First-principles data

Ba3MoB2O9 (Cm) by r2SCAN -> mass per unit volume 5.25 g cm⁻³, energy relative to the most stable decomposition products 37 meV atom⁻¹, cohesive energy 6.16 eV/atom